Relaxed structures from a DFT study of interstitial F at the 90° Shockley partial in Si (Fd-3m)

They can include metastable forms and reference structures, such as a clean host or a free molecule. Learned potentials proposed many of the starting structures, and made any amorphous part.

The defect in the dipole's cell (FSi576, charge +1), relaxed in r2SCAN:
577
Lattice="18.8433 -18.9121 -0.0004 21.0148 18.9121 -0.0003 0 0 15.3992" pbc="T T T"
Si 16.458 -12.985 0.046
Si 23.083 -12.994 0.044
Si 18.673 -12.2 0.039
Si 25.255 -12.163 0.037
Si 11.93 -9.843 0.03
Si 7.476 -6.654 0.048
Si 9.705 -5.784 0.045
Si 30.718 5.799 0.04
Si 32.948 6.669 0.048
Si 28.496 9.858 0.026
Si 15.17 12.164 0.04
Si 21.754 12.212 0.039
Si 17.341 13 0.044
Si 23.969 13 0.047
Si 21.008 -16.151 0.101
Si 16.56 -15.344 0.09
Si 9.695 -3.368 0.066
Si 31.758 -2.894 0.142
Si 5.066 -2.746 0.107
Si 35.364 2.763 0.104
Si 8.649 2.896 0.127
Si 30.722 3.38 0.06
Si 4.341 3.567 0.101
Si 17.24 15.352 0.1
Si 23.87 15.359 0.092
Si 19.417 16.162 0.102
Si 37.952 -0.392 0.193
Si 2.48 0.404 0.192
Si 4.738 -0.391 0.259
Si 35.699 0.408 0.262
Si 9.092 0.619 0.532
Si 31.322 -0.618 0.595
Si 11.362 0.629 1.422
Si 29.047 -0.625 1.463
Si 15.745 -0.394 1.688
Si 24.649 0.409 1.716
Si 26.363 -5.932 1.848
Si 26.419 -3.595 1.813
Si 13.148 -3.47 1.821
Si 19.891 -3.541 1.829
Si 28.633 -2.91 1.801
Si 15.449 -2.738 1.817
Si 22.124 -2.736 1.823
Si 22.396 -0.386 1.764
Si 18.008 0.398 1.752
Si 18.288 2.747 1.813
Si 24.967 2.753 1.822
Si 11.778 2.91 1.782
Si 27.267 3.489 1.828
Si 13.993 3.595 1.8
Si 20.524 3.552 1.824
Si 14.055 5.932 1.841
Si 15.294 -9.834 1.927
Si 21.945 -9.845 1.917
Si 28.519 -9.804 1.866
Si 17.525 -9.052 1.916
Si 24.141 -9.041 1.908
Si 30.737 -6.799 1.867
Si 17.556 -6.689 1.874
Si 24.158 -6.698 1.868
Si 19.787 -5.9 1.867
Si 13.084 -5.85 1.877
Si 20.632 5.911 1.864
Si 27.337 5.869 1.879
Si 16.261 6.701 1.863
Si 22.865 6.702 1.873
Si 9.687 6.793 1.86
Si 16.283 9.044 1.905
Si 22.899 9.065 1.915
Si 11.904 9.799 1.867
Si 25.13 9.849 1.927
Si 18.478 9.853 1.916
Si 17.7 -16.139 2.021
Si 19.896 -15.347 2.017
Si 13.093 -13.011 1.976
Si 19.788 -12.992 1.969
Si 15.32 -12.204 1.964
Si 21.985 -12.199 1.962
Si 10.814 -9.019 1.955
Si 10.827 -6.615 1.958
Si 32.914 -5.99 1.969
Si 6.317 -5.883 1.978
Si 32.857 -3.659 2.044
Si 6.244 -3.512 2.018
Si 34.984 -2.76 2.034
Si 8.465 -2.647 2.027
Si 31.961 2.662 2.018
Si 5.44 2.768 2.036
Si 34.182 3.529 2.013
Si 7.569 3.658 2.039
Si 7.508 5.989 1.967
Si 29.594 6.635 1.951
Si 29.61 9.04 1.953
Si 18.443 12.207 1.962
Si 25.106 12.22 1.966
Si 20.64 13.003 1.97
Si 20.534 15.358 2.018
Si 22.731 16.152 2.025
Si 1.415 -0.399 2.112
Si 39.023 0.413 2.109
Si 34.625 -0.412 2.206
Si 5.806 0.422 2.208
Si 8.086 -0.31 2.39
Si 32.35 0.33 2.415
Si 12.376 -0.302 3.417
Si 28.037 0.318 3.445
Si 25.744 -0.398 3.603
Si 14.671 0.407 3.589
Si 29.646 -3.757 3.743
Si 16.548 -3.536 3.749
Si 23.195 -3.531 3.748
Si 18.808 -2.748 3.749
Si 25.416 -2.741 3.727
Si 12.024 -2.643 3.738
Si 19.077 -0.397 3.688
Si 21.33 0.412 3.694
Si 15 2.75 3.717
Si 28.397 2.661 3.741
Si 21.607 2.763 3.748
Si 17.222 3.541 3.742
Si 10.775 3.755 3.733
Si 18.639 -9.838 3.845
Si 25.225 -9.827 3.837
Si 27.421 -9.055 3.792
Si 14.17 -9.042 3.847
Si 20.853 -9.047 3.836
Si 14.197 -6.661 3.806
Si 20.881 -6.689 3.796
Si 27.422 -6.735 3.775
Si 29.641 -6.061 3.777
Si 16.451 -5.898 3.794
Si 23.095 -5.887 3.787
Si 23.868 3.553 3.752
Si 17.326 5.897 3.785
Si 23.97 5.915 3.795
Si 10.781 6.06 3.773
Si 13 6.735 3.772
Si 19.541 6.699 3.795
Si 26.223 6.682 3.808
Si 13.003 9.053 3.793
Si 19.572 9.058 3.836
Si 26.254 9.062 3.848
Si 15.2 9.828 3.835
Si 21.787 9.851 3.847
Si 21.013 -16.15 3.949
Si 16.562 -15.342 3.936
Si 16.46 -12.983 3.894
Si 23.085 -12.992 3.893
Si 18.675 -12.198 3.887
Si 25.257 -12.16 3.886
Si 11.931 -9.84 3.878
Si 7.473 -6.647 3.897
Si 9.705 -5.781 3.894
Si 9.695 -3.366 3.916
Si 35.367 2.763 3.947
Si 30.725 3.392 3.898
Si 4.345 3.569 3.95
Si 30.719 5.808 3.886
Si 32.951 6.674 3.893
Si 28.491 9.868 3.874
Si 15.173 12.16 3.884
Si 21.755 12.211 3.889
Si 17.343 12.999 3.893
Si 23.97 12.998 3.898
Si 17.246 15.352 3.945
Si 23.871 15.358 3.942
Si 31.771 -2.891 3.975
Si 5.067 -2.748 3.957
Si 37.954 -0.392 4.039
Si 2.488 0.405 4.041
Si 8.648 2.896 3.977
Si 19.421 16.162 3.95
Si 4.743 -0.392 4.109
Si 35.7 0.408 4.1
Si 31.323 -0.613 4.364
Si 9.09 0.618 4.382
Si 29.063 -0.619 5.288
Si 11.361 0.628 5.272
Si 15.744 -0.393 5.541
Si 28.643 -2.902 5.638
Si 22.415 -0.384 5.608
Si 18.006 0.398 5.606
Si 24.678 0.408 5.553
Si 11.778 2.909 5.633
Si 28.52 -9.802 5.714
Si 30.738 -6.795 5.71
Si 17.559 -6.686 5.723
Si 24.162 -6.694 5.716
Si 19.792 -5.897 5.716
Si 26.368 -5.927 5.694
Si 13.085 -5.847 5.726
Si 26.428 -3.588 5.657
Si 13.147 -3.468 5.672
Si 19.898 -3.538 5.677
Si 15.447 -2.737 5.668
Si 22.133 -2.733 5.668
Si 18.287 2.747 5.665
Si 24.973 2.754 5.669
Si 27.273 3.49 5.672
Si 13.993 3.595 5.651
Si 20.523 3.553 5.678
Si 14.055 5.933 5.692
Si 20.632 5.911 5.717
Si 27.339 5.871 5.727
Si 16.26 6.704 5.715
Si 22.865 6.702 5.727
Si 9.687 6.794 5.709
Si 11.904 9.802 5.715
Si 13.097 -13.002 5.822
Si 19.792 -12.989 5.818
Si 15.325 -12.199 5.812
Si 21.988 -12.196 5.811
Si 15.297 -9.829 5.775
Si 21.948 -9.842 5.766
Si 10.814 -9.013 5.802
Si 17.529 -9.049 5.765
Si 24.144 -9.038 5.756
Si 10.827 -6.611 5.807
Si 32.919 -5.994 5.812
Si 6.317 -5.883 5.831
Si 31.966 2.676 5.847
Si 7.508 5.99 5.817
Si 29.591 6.654 5.79
Si 16.281 9.049 5.759
Si 22.899 9.065 5.768
Si 29.608 9.052 5.799
Si 25.13 9.849 5.78
Si 18.478 9.852 5.766
Si 18.443 12.206 5.81
Si 25.106 12.22 5.818
Si 20.64 13.003 5.821
Si 17.708 -16.136 5.865
Si 19.903 -15.344 5.865
Si 32.868 -3.666 5.873
Si 6.244 -3.512 5.87
Si 34.991 -2.759 5.879
Si 8.465 -2.647 5.878
Si 39.033 0.417 5.95
Si 5.439 2.768 5.887
Si 34.189 3.538 5.853
Si 7.569 3.659 5.89
Si 20.536 15.358 5.867
Si 22.733 16.152 5.875
Si 1.421 -0.399 5.958
Si 34.631 -0.411 6.045
Si 5.806 0.422 6.06
Si 8.086 -0.31 6.242
Si 32.352 0.336 6.185
Si 12.374 -0.303 7.268
Si 28.057 0.32 7.286
Si 14.668 0.407 7.44
Si 19.087 -0.397 7.536
Si 25.759 -0.395 7.451
Si 21.345 0.411 7.541
Si 27.422 -9.054 7.641
Si 20.884 -6.686 7.645
Si 27.422 -6.734 7.622
Si 29.642 -6.063 7.623
Si 16.454 -5.895 7.643
Si 23.099 -5.885 7.635
Si 29.646 -3.759 7.584
Si 16.551 -3.534 7.598
Si 23.2 -3.528 7.595
Si 18.812 -2.747 7.597
Si 25.423 -2.738 7.572
Si 12.024 -2.644 7.589
Si 14.999 2.75 7.568
Si 28.403 2.666 7.588
Si 21.612 2.762 7.598
Si 17.221 3.541 7.593
Si 23.874 3.549 7.602
Si 10.775 3.757 7.583
Si 17.325 5.898 7.635
Si 23.973 5.912 7.646
Si 10.781 6.061 7.622
Si 13 6.738 7.621
Si 19.539 6.701 7.646
Si 13.002 9.058 7.643
Si 16.466 -12.975 7.741
Si 23.084 -12.991 7.743
Si 18.681 -12.193 7.736
Si 25.257 -12.16 7.735
Si 11.934 -9.83 7.725
Si 18.642 -9.834 7.694
Si 25.225 -9.827 7.686
Si 14.174 -9.036 7.695
Si 20.856 -9.044 7.685
Si 14.199 -6.657 7.655
Si 9.705 -5.783 7.745
Si 30.722 3.439 7.707
Si 30.719 5.841 7.72
Si 26.228 6.677 7.66
Si 32.957 6.687 7.738
Si 19.572 9.059 7.687
Si 26.257 9.059 7.7
Si 15.197 9.838 7.689
Si 21.786 9.852 7.698
Si 28.494 9.863 7.729
Si 15.166 12.175 7.741
Si 21.754 12.213 7.74
Si 17.343 12.997 7.742
Si 23.969 13 7.749
Si 21.01 -16.15 7.801
Si 16.578 -15.334 7.781
Si 7.475 -6.651 7.75
Si 9.695 -3.368 7.767
Si 31.782 -2.911 7.802
Si 5.066 -2.747 7.809
Si 35.383 2.783 7.785
Si 8.649 2.897 7.827
Si 4.343 3.569 7.801
Si 17.248 15.349 7.79
Si 23.87 15.359 7.793
Si 19.422 16.163 7.8
Si 37.972 -0.389 7.88
Si 2.482 0.405 7.894
Si 35.727 0.426 7.921
Si 4.739 -0.391 7.962
Si 31.306 -0.642 8.112
Si 9.091 0.619 8.233
Si 29.07 -0.626 9.141
Si 11.36 0.629 9.122
Si 15.745 -0.394 9.389
Si 24.694 0.403 9.407
Si 26.369 -5.928 9.543
Si 26.429 -3.589 9.504
Si 13.148 -3.469 9.522
Si 19.899 -3.536 9.525
Si 28.649 -2.91 9.485
Si 15.449 -2.738 9.517
Si 22.135 -2.733 9.516
Si 22.425 -0.386 9.461
Si 18.008 0.397 9.452
Si 18.288 2.746 9.513
Si 24.98 2.75 9.521
Si 11.777 2.91 9.482
Si 27.282 3.48 9.526
Si 13.992 3.596 9.5
Si 20.524 3.552 9.526
Si 14.054 5.934 9.541
Si 15.305 -9.815 9.625
Si 21.947 -9.843 9.616
Si 28.52 -9.8 9.564
Si 17.535 -9.041 9.614
Si 24.143 -9.039 9.606
Si 30.733 -6.788 9.563
Si 17.562 -6.681 9.573
Si 24.161 -6.694 9.565
Si 19.794 -5.894 9.565
Si 13.085 -5.849 9.577
Si 32.008 2.793 9.625
Si 20.632 5.911 9.565
Si 27.344 5.863 9.58
Si 29.6 6.636 9.65
Si 16.259 6.705 9.564
Si 22.865 6.702 9.575
Si 9.687 6.796 9.558
Si 16.281 9.049 9.607
Si 22.899 9.065 9.617
Si 11.904 9.807 9.566
Si 25.13 9.849 9.629
Si 18.477 9.854 9.617
Si 17.699 -16.135 9.721
Si 19.897 -15.345 9.718
Si 13.116 -12.964 9.67
Si 19.789 -12.989 9.669
Si 15.341 -12.18 9.661
Si 21.986 -12.197 9.662
Si 10.816 -9.018 9.655
Si 10.827 -6.614 9.658
Si 32.909 -5.971 9.674
Si 6.318 -5.884 9.681
Si 32.856 -3.628 9.735
Si 6.244 -3.512 9.72
Si 34.995 -2.766 9.725
Si 8.465 -2.647 9.728
Si 32.524 0.482 9.66
Si 5.44 2.769 9.736
Si 34.235 3.592 9.693
Si 7.569 3.66 9.739
Si 7.509 5.991 9.666
Si 29.612 9.041 9.655
Si 18.441 12.209 9.663
Si 25.107 12.22 9.667
Si 20.638 13.005 9.671
Si 20.533 15.361 9.719
Si 22.731 16.154 9.726
Si 1.411 -0.398 9.813
Si 39.018 0.417 9.81
Si 34.697 -0.413 9.878
Si 5.806 0.422 9.91
Si 8.086 -0.31 10.092
Si 12.375 -0.303 11.117
F 31.452 0.261 11.127
Si 28.084 0.3 11.155
Si 25.773 -0.408 11.309
Si 14.669 0.407 11.288
Si 16.551 -3.535 11.448
Si 23.196 -3.532 11.443
Si 25.421 -2.75 11.425
Si 18.812 -2.748 11.446
Si 12.024 -2.644 11.439
Si 19.084 -0.397 11.383
Si 21.34 0.41 11.385
Si 28.418 2.649 11.44
Si 14.999 2.75 11.416
Si 21.612 2.761 11.446
Si 17.221 3.541 11.441
Si 23.874 3.549 11.449
Si 10.775 3.757 11.433
Si 18.639 -9.837 11.545
Si 25.221 -9.83 11.536
Si 27.418 -9.059 11.491
Si 14.173 -9.04 11.547
Si 20.854 -9.047 11.536
Si 14.198 -6.66 11.506
Si 20.882 -6.689 11.494
Si 27.412 -6.741 11.475
Si 29.63 -6.069 11.478
Si 16.453 -5.897 11.493
Si 23.096 -5.889 11.486
Si 29.613 -3.766 11.451
Si 17.325 5.897 11.483
Si 23.974 5.912 11.494
Si 10.78 6.062 11.472
Si 12.999 6.738 11.471
Si 19.54 6.701 11.494
Si 26.228 6.677 11.507
Si 13.001 9.058 11.492
Si 19.572 9.059 11.536
Si 26.257 9.059 11.548
Si 15.196 9.837 11.536
Si 21.786 9.852 11.546
Si 16.563 -15.338 11.638
Si 16.46 -12.978 11.595
Si 23.082 -12.993 11.593
Si 18.676 -12.196 11.588
Si 25.255 -12.163 11.585
Si 11.933 -9.837 11.579
Si 7.475 -6.652 11.6
Si 9.705 -5.783 11.595
Si 9.695 -3.368 11.616
Si 35.36 2.783 11.649
Si 30.754 3.37 11.582
Si 30.734 5.796 11.578
Si 32.959 6.677 11.595
Si 28.495 9.861 11.579
Si 15.165 12.173 11.589
Si 21.754 12.213 11.589
Si 17.339 13.002 11.593
Si 23.969 13 11.598
Si 23.87 15.359 11.643
Si 21.009 -16.151 11.651
Si 31.746 -2.925 11.691
Si 5.066 -2.747 11.658
Si 37.94 -0.389 11.739
Si 2.482 0.405 11.744
Si 8.649 2.897 11.677
Si 4.342 3.567 11.651
Si 17.242 15.356 11.651
Si 19.417 16.166 11.652
Si 4.739 -0.391 11.811
Si 35.681 0.428 11.814
Si 9.091 0.619 12.082
Si 31.182 -0.807 12.519
Si 11.361 0.629 12.972
Si 28.916 -0.681 13.105
Si 15.745 -0.394 13.238
Si 24.681 0.404 13.25
Si 22.416 -0.387 13.303
Si 18.007 0.397 13.301
Si 11.778 2.91 13.331
Si 13.992 3.596 13.349
Si 28.517 -9.802 13.415
Si 30.73 -6.795 13.415
Si 17.558 -6.689 13.423
Si 24.144 -6.713 13.418
Si 26.346 -5.959 13.399
Si 19.791 -5.899 13.415
Si 13.085 -5.85 13.427
Si 26.375 -3.63 13.369
Si 13.148 -3.47 13.371
Si 19.897 -3.54 13.375
Si 28.579 -2.972 13.364
Si 15.448 -2.738 13.366
Si 22.134 -2.736 13.366
Si 18.287 2.746 13.362
Si 24.979 2.749 13.366
Si 27.282 3.482 13.37
Si 20.524 3.552 13.374
Si 14.055 5.934 13.39
Si 20.632 5.911 13.414
Si 27.344 5.863 13.425
Si 16.259 6.704 13.412
Si 22.865 6.702 13.423
Si 9.686 6.794 13.409
Si 11.901 9.802 13.416
Si 13.092 -13.008 13.528
Si 19.786 -12.994 13.52
Si 15.321 -12.204 13.515
Si 21.983 -12.203 13.512
Si 21.939 -9.851 13.467
Si 15.294 -9.833 13.477
Si 17.527 -9.052 13.466
Si 24.134 -9.052 13.457
Si 10.815 -9.019 13.505
Si 10.827 -6.615 13.508
Si 32.909 -5.992 13.523
Si 6.318 -5.884 13.53
Si 7.507 5.99 13.517
Si 29.603 6.624 13.496
Si 16.281 9.049 13.455
Si 29.614 9.033 13.5
Si 22.899 9.065 13.465
Si 25.13 9.849 13.477
Si 18.477 9.855 13.465
Si 18.441 12.209 13.511
Si 25.107 12.22 13.516
Si 20.638 13.005 13.519
Si 17.696 -16.138 13.572
Si 19.894 -15.348 13.567
Si 32.851 -3.66 13.609
Si 6.244 -3.512 13.569
Si 34.979 -2.761 13.585
Si 8.465 -2.647 13.577
Si 31.959 2.665 13.569
Si 5.439 2.768 13.586
Si 34.184 3.531 13.567
Si 7.568 3.659 13.589
Si 20.533 15.361 13.569
Si 22.73 16.154 13.575
Si 1.408 -0.399 13.659
Si 39.014 0.414 13.657
Si 34.631 -0.414 13.764
Si 5.806 0.422 13.759
Si 8.086 -0.31 13.941
Si 32.376 0.355 14.071
Si 12.376 -0.303 14.966
Si 27.977 0.318 15.05
Si 14.67 0.407 15.138
Si 19.083 -0.398 15.232
Si 25.705 -0.404 15.175
Si 21.339 0.41 15.235
Si 27.419 -9.059 15.344
Si 20.877 -6.692 15.347
Si 27.416 -6.741 15.328
Si 29.638 -6.07 15.333
Si 16.452 -5.899 15.343
Si 23.089 -5.893 15.339
Si 29.633 -3.768 15.305
Si 16.55 -3.536 15.297
Si 23.183 -3.536 15.302
Si 25.4 -2.751 15.286
Si 18.812 -2.749 15.296
Si 12.024 -2.644 15.288
Si 15 2.75 15.266
Si 28.388 2.658 15.296
Si 21.611 2.761 15.294
Si 17.222 3.54 15.29
Si 23.874 3.549 15.297
Si 10.775 3.756 15.282
Si 17.326 5.897 15.332
Si 23.973 5.912 15.342
Si 10.78 6.061 15.321
Si 13 6.736 15.32
Si 19.54 6.701 15.343
Si 13.002 9.056 15.342
Si 18.636 -9.84 15.396
Si 25.222 -9.831 15.387
Si 20.85 -9.05 15.387
Si 14.169 -9.044 15.397
Si 14.197 -6.663 15.356
Si 26.228 6.677 15.355
Si 19.572 9.059 15.384
Si 26.257 9.058 15.396
Si 15.198 9.831 15.386
Si 21.786 9.852 15.395
